Simulation summary

VCu2 (Immm) by r2SCAN -> calculated band gap 0.0 eV
NiV2Te4 (C2/m) by MACE-MPA-0 (machine-learned potential) -> energy of formation -0.3 eV per atom